compound & space group & case & functional & remark & substitutional energy [eV] \\
\hline
rhombohedral ordered Mg0.2Zn0.8O & R3m & N atom occupying an O lattice site (N_O) (site 2 of 5), 1 of 20 replaced & BEEF-vdW & doubtful: it includes the strain energy of another functional's geometry & 4.69 \\
tetragonal ZrTiFe2Ir2Al2 & P-4m2 & Ru atom occupying a Fe lattice site (Ru_Fe), 1 of 8 replaced & PET-OMat-S (machine-learned potential) & - & -0.71 \\
hexagonal LaZnIn & P6_3mc & Ge atom occupying an In lattice site (Ge_In), 1 of 8 replaced & DFT (r2SCAN) & - & -0.13 \\
CaNi4O8 & R-3m & S substituting for O (site 1 of 2), 1 in 16 & hybrid DFT (HSE06) & doubtful: it includes the strain energy of another functional's geometry & 1.03 \\